We ran rev-vdW-DF2 on rhodium atom replacing platinum in a free-standing 1T-PtSe₂ monolayer and found that its most stable charge with Fermi level in mid gap is -1 e.
We ran dielectric-dependent range-separated hybrid r2SCAN on substitutional defect Si_W in an unsupported 2H-WSe₂ sheet one monolayer thick and found that its most stable charge with Fermi level in mid gap is 0.00 e, its highest stable charge is 1 e and its lowest stable charge is -2 e.
We ran DFT-HSE06 on free-standing 2H-phase WS₂ monolayer with one S atom replaced by CN and found that its most stable charge with Fermi level in mid gap is 0.00 e, its highest stable charge is 1 e and its lowest stable charge is -1 e.
We ran DFT-HSE06 on an adatom of Bi on free-standing monolayer 1T-PtS2 and found that its most stable charge with Fermi level in mid gap is 0.00 e, its highest stable charge is 1 e and its lowest stable charge is -1 e.
We ran dielectric-dependent range-separated hybrid r2SCAN on a vacancy of Se in free-standing monolayer 2H-MoSe2 and found that its most stable charge with Fermi level in mid gap is 0.00 e, its highest stable charge is 0.00 e and its lowest stable charge is -1 e.
When nitrogen atom replacing sulfur in a free-standing 1T-SnS₂ monolayer is calculated with r2SCAN+rVV10 (remark: a further charge may be stable), the most stable charge with Fermi level in mid gap is 0.00 e.
We ran r2SCAN+rVV10 on O on B's site beside an adatom of H in free-standing monolayer h-BN and found that its most stable charge with Fermi level in mid gap is 0.00 e.
We ran DFT-HSE06 on K_ad on free-standing ML 2H-MoTe₂ (remark: a charge is only barely stable) and found that its most stable charge with Fermi level in mid gap is 1 e, its highest stable charge is 1 e and its lowest stable charge is -1 e.
We ran DFT-HSE06 on a single F atom adsorbed on free-standing pentagonal PdS₂ monolayer and found that its most stable charge with Fermi level in mid gap is 0.00 e, its highest stable charge is 1 e and its lowest stable charge is -1 e.
We ran DFT-HSE06 on titanium atom replacing hafnium in a free-standing 1T-HfS₂ monolayer and found that its most stable charge with Fermi level in mid gap is 0.00 e, its highest stable charge is 0.00 e and its lowest stable charge is -1 e.
When tungsten vacancy in free-standing single-layer 2H-WTe₂ is calculated with rev-vdW-DF2, the most stable charge with Fermi level in mid gap is 0.00 e.
When substitutional defect Pt_Mo in an unsupported 2H-MoS₂ sheet one monolayer thick is calculated with DFT-HSE06, the most stable charge with Fermi level in mid gap is 0.00 e, the highest stable charge is 1 e and the lowest stable charge is -1 e.
We ran DFT-HSE06 on C_O defect in a free-standing BiOCl monolayer (remark: a further charge may be stable) and found that its most stable charge with Fermi level in mid gap is 2 e, its highest stable charge is 2 e and its lowest stable charge is -2 e.
When OH on Se's site in free-standing monolayer GaSe is calculated with rev-vdW-DF2, the most stable charge with Fermi level in mid gap is 1 e.
We ran DFT-HSE06 on Sn_O defect in a free-standing SnO monolayer (remark: a further charge may be stable) and found that its most stable charge with Fermi level in mid gap is 0.00 e, its highest stable charge is 2 e and its lowest stable charge is -2 e.
We ran r2SCAN+rVV10 on Rh_Pd point defect in a free-standing Cairo-pentagonal PdSe₂ monolayer and found that its most stable charge with Fermi level in mid gap is 0.00 e.